Calculated properties

AgPd6Pt [#225], Cd_{Pd}, 1 in every 24 substituted; r²SCAN; density of states within about 0.4 eV of the Fermi energy: 1.189 states/eV per atom
AlHf3N [#63], Cd_{Hf} (14-fold site), 1 in every 18 substituted; OFR2; density of states within about 0.4 eV of the Fermi energy: 0.510 states/eV per atom
GaFeMnMo [#216], (110) facet, film 8.2 angstroms in thickness; PBEsol; surface energy σ: 2.51 J m⁻²
Hf3TaS7Se [P3m1], Cl substituting for S (site 4 of 7), 1 in 28; r2SCAN+D3(BJ) (remark: doubtful: the average over energy may be far from the value at the Fermi level itself, and can even change the other way); density of states within about 0.4 eV of the Fermi energy: 0.149 states/eV per atom